[DD-r²SCAN] α-quartz silicon dioxide, Al atom occupying a Si lattice site paired with an Al atom occupying a Si lattice site, in its lowest form at each charge (remark: not checked against measurements): relaxation volume (charge state -1, electron reservoir at the VBM) = 18.8 Å^3, relaxation volume (charge state -1, electron reservoir at the CBM) = -1.8 Å^3
[HSE06 hybrid DFT] 4H-silicon carbide, H interstitial paired with a vanadium atom occupying a Si lattice site, in its lowest form at each charge (remark: not checked against measurements): relaxation volume (charge state +1, electron reservoir at the VBM) = 7.1 Å^3, relaxation volume (charge state +1, electron reservoir at the CBM) = 7.5 Å^3, dΔE_f/dε for (001) in-plane biaxial strain (positive in tension), q = +1, εF = 0 at the VBM = -261 meV/%, strain sensitivity of the defect formation energy under [100] uniaxial tensile stress, signed minimum over orientations (q = +1, Fermi level at VBM) = -108 meV/%, max. dE_f/dε over orientations (uniaxial stress ∥ [100], tensile ε > 0, q = +1, EF = E_VBM) = -101 meV/%
[DD-r²SCAN] monoclinic HfO2 (P21/c), interstitial Ni, in its lowest form at each charge (remark: not checked against measurements): relaxation volume (charge state +1, electron reservoir at the VBM) = 6.1 Å^3, relaxation volume (charge state +1, electron reservoir at the CBM) = 7.3 Å^3
[DD-r²SCAN] monoclinic ZrO2 (P21/c), N on O's site next to Si on Zr's site, in its lowest form at each charge (remark: not checked against measurements): relaxation volume (charge state +3, electron reservoir at the VBM) = -4.3 Å^3, relaxation volume (charge state +3, electron reservoir at the CBM) = -3.3 Å^3, dΔE_f/dε for (001) in-plane biaxial strain (positive in tension), q = +3, εF = 0 at the VBM = -6 meV/%, formation energy change per unit tensile strain under [100] uniaxial stress, q = +3, EF at the valence band maximum = 17 meV/%